Fe2PdAlC [#123] / DFT (LDA) (remark: doubtful; without LO-TO splitting) / top zone-centre optical mode: 695 cm^-1
CoRh4 [#87] / SevenNet-0 (machine-learned potential) / K0: 248 GPa
Au6Pd2Sn3Sb [#25] / DFT-PBEsol / formation energy from the elements: 0.05 eV/atom
ordered CdS0.8Se0.2 [#87] / DFT-HSE06 / strong-absorption edge at α = 10 × 10⁴ cm⁻¹: 3.193 eV / reflectance at 589 nm: 24.77 % / refractive index at 589 nm: 2.981 / Im(ñ) at 589 nm: 0.004 / refractive index at 193 nm: 1.663 / Im(ñ) at 193 nm: 2.008